{"formula": "CdCl2O2", "sg": "C2/m", "xc": "r²SCAN+rVV10", "electron mass (along b) [m_e]": 4.6, "electron mass (along a) [m_e]": 13}
{"formula": "delafossite copper indium oxide", "sg": "R-3m", "xc": "r2SCAN", "electron mass (in the ab plane) [m_e]": 0.48, "electron mass (along c) [m_e]": 0.58}
{"formula": "CaFe2O24P6Ti2", "sg": "R3", "xc": "r²SCAN+U", "electron mass (in the ab plane) [m_e]": 8.8, "electron mass (along c) [m_e]": 5.3}
{"formula": "CuInO5P", "sg": "Pnma", "xc": "r2SCAN", "electron mass (along b) [m_e]": 3.4, "electron mass (along a) [m_e]": 16, "electron mass (along c) [m_e]": 17}
{"formula": "B2BaO5Sr", "sg": "P2_1/c", "xc": "r2SCAN", "electron mass (at 13° from a) [m_e]": 0.47, "electron mass (along b) [m_e]": 0.53, "electron mass (at 13° from the normal to the ab plane) [m_e]": 0.55}
{"formula": "Br3ClW", "sg": "P-1", "xc": "r²SCAN+U+rVV10", "electron mass (along a) [m_e]": 1.7, "electron mass (at 16° from the normal to the ab plane) [m_e]": 42}
{"formula": "GaLa3MnS7", "sg": "P6_3", "xc": "r2SCAN", "electron mass (in the ab plane) [m_e]": 11, "electron mass (along c) [m_e]": 2.4}
{"formula": "BiF6O2", "sg": "P-1", "xc": "r²SCAN+rVV10", "electron mass (at 14° from [01−1]) [m_e]": 30, "electron mass (at 11° from the normal to the bc plane) [m_e]": 48}
{"formula": "BiCl6LiNa2", "sg": "R3", "xc": "r²SCAN+rVV10", "electron mass (in the ab plane) [m_e]": 3.4, "electron mass (along c) [m_e]": 1.7}
{"formula": "Cr2MoO9Sr3", "sg": "P-3m1", "xc": "r²SCAN+U", "electron mass (in the ab plane) [m_e]": 1.9, "electron mass (along c) [m_e]": 14}
{"formula": "monoclinic yttrium oxytungstate", "xc": "r2SCAN", "electron mass (at 9° from a) [m_e]": 3.7, "electron mass (at 9° from the normal to the ab plane) [m_e]": 7.4, "electron mass (along b) [m_e]": 7.9}
{"formula": "H2I3K3", "sg": "C2/m", "xc": "r²SCAN+rVV10", "electron mass (along b) [m_e]": 0.44, "electron mass (at 24° from a) [m_e]": 0.47, "electron mass (at 3° from [101]) [m_e]": 0.99}
{"formula": "AgBr6Pb2Rb", "sg": "R3", "xc": "r²SCAN+rVV10", "electron mass (in the ab plane) [m_e]": 0.76, "electron mass (along c) [m_e]": 0.65}
{"formula": "In3Se8Y3Zr", "sg": "R-3m", "xc": "r²SCAN+rVV10", "electron mass (in the ab plane) [m_e]": 0.49, "electron mass (along c) [m_e]": 22}
{"formula": "palladium(IV) fluoride", "sg": "P2_12_12_1", "xc": "r2SCAN", "electron mass (along b) [m_e]": 4.9, "electron mass (along c) [m_e]": 8.8, "electron mass (along a) [m_e]": 13}
{"formula": "BiO12Tl2U3", "sg": "R-3m", "xc": "r2SCAN", "electron mass (in the ab plane) [m_e]": 6.7, "electron mass (along c) [m_e]": 3.9}